DFT results

tetragonal Mg2HfPb [P4/mmm, No. 123] was studied in HSE, where its V/N equals 22 Å³/atom.
monoclinic In3Al2Sb3As2 [Cm, No. 8] (-2% biaxial strain in the (001) plane) was studied in HSE, where its longest center-to-vertex distance in the In coordination polyhedron equals 2.808 Å and its out-of-plane strain ε_⊥ for the (001) orientation equals 1.650 %.
cubic LiHfIrGe [F-43m, No. 216] was studied in WC, where its elastic stiffness constant C44 equals 107.6 GPa, its Poisson's ratio (Hill) equals 0.305, its isotropic aggregate V_P equals 4.596 km s⁻¹, its polycrystalline transverse sound velocity equals 2.436 km s⁻¹ and its Debye temperature (elastic) equals 328.9 K.
Within HSE, Ag5BiO5 [C2/m] is found to have a computed VBM–CBM gap of 0.0 eV.
Within N12, orthorhombic NaAuSe [Cmme, No. 67] is found to have a computed minimum direct band gap of 2.331 eV.
orthorhombic Li3La3Pd2PtSi3 [Imm2, No. 44] was studied in GGA-PBEsol (remark: doubtful), where its directionally averaged hole effective mass (harmonic mean) equals 0.278 m_e.
Within r²SCAN, tetragonal Co8Al [I4/mmm, No. 139] is found to have a DOS within ~0.2 eV of E_F of 0.608 states/eV per atom, a spin polarisation of the electronic states near the Fermi level of -53.91 % and a largest local magnetic moment (spin contribution) of 1.749 Bohr magnetons.
Within rVV10, monoclinic C5H5FIN [P2_1/m, No. 11] (at 1.5 GPa) (remark: doubtful) is found to have an effective mass of electrons of 1.44 m_e.
Within HSE, NiZn2Al [P63/mmc] (on the lattice of PtZn2Al) is found to have a DOS within ~0.2 eV of E_F of 0.215 states/eV per atom.
Within SCAN+rVV10, trigonal In3BN3Sb [P3m1, No. 156] is found to have an E_f of 0.1 eV atom⁻¹.
Within WC, In4GaP5 [I-4] (remark: doubtful: it includes the strain energy of another functional's geometry) is found to have an E_f of -0.2 eV atom⁻¹.
Within GGA-PBEsol, cubic calcium indium oxide [Fd-3m, No. 227] is found to have an E_f of -2.1 eV atom⁻¹.
cubic K2ZrPoO6 [Fm-3m, No. 225] was studied in PET-MAD-S 1.6 (machine-learned potential), where its bulk modulus equals 151 GPa.
Cs4AuI2Cl [P-1] was studied in GGA-PBEsol (remark: doubtful), where its directionally averaged hole effective mass (harmonic mean) equals 2.544 m_e.
Within SevenNet-0 (machine-learned potential), tetragonal Ag4La3SbO4S4 [I4mm, No. 107] is found to have an E_f of -1.7 eV atom⁻¹.
Zr4GaSiC2 [P-6m2] was studied in BEEF-vdW (remark: doubtful: it includes the strain energy of another functional's geometry), where its E_f equals -0.8 eV atom⁻¹.